DFT results

Within HSE06-D3(BJ)//r2SCAN+rVV10, the ligand transfer F* + BBr3 → Br* + BFBr2, which hands Br to a top Al atom (originally bonded to 4 F and 2 O) on a-AlOF (periodic surface cell, 1.39 nm² in area) (remark: not checked against measurements; includes a rearrangement after desorption; one site of one small amorphous model; the starting site has a lower form) is found to have a desorption energy of the gaseous product of -0.43 eV.
The reaction N-H* + SiBr4 → N-SiBr3* + HBr (first ligand exchange) on β-Si3N4(0001) surface with 6.0 NH2/nm² and 6.0 NH/nm² (simulation box cross-sectional area: 1.50 nm2) was studied in r2SCAN+rVV10 (remark: not checked against measurements; includes a rearrangement after desorption), where its desorption energy of the gaseous product equals -0.08 eV.